DFT results

With HSE06, we obtain for an O vacancy with added N near the interface of amorphous SiO2 on amorphous InGaZnO4 (2.2 Å into the amorphous InGaZnO4 from interface 2) (remark: one site in one model; a metastable level; the glass itself may hold the carrier; includes a wider rearrangement of the stack; an unsure charge correction; this method missed its lab check) a transition level above valence band of amorphous InGaZnO4 (+2/+1) of 1.88 eV. With r2SCAN, we obtain for a near-interface O vacancy with both H and F added, for a-HfO2 on a-InGaZnO4 (distance from interface 1 into the amorphous HfO2: 0.0 Å) (remark: one site in one model; one charge is only metastable; the same calculation in HSE06 missed its lab check) a transition level above valence band of amorphous InGaZnO4 (+2/0) of 3.15 eV. With HISS, we obtain for O_i point defect near the interface of a-Al2O3 on a-InGaZnO4 (0.5 Å into amorphous InGaZnO4 from interface 2, bonded to 1 O + 1 Zn at charge +2 and to 1 Al + 2 In + 1 Zn at charge -2) (remark: one site in one model; a metastable level in HSE06; includes a wider rearrangement of the stack; not converged with the cell's size; its depth differs with its charge; the same calculation in HSE06 missed its lab check) a transition level above valence band of amorphous InGaZnO4 (-1/-2) of 1.48 eV.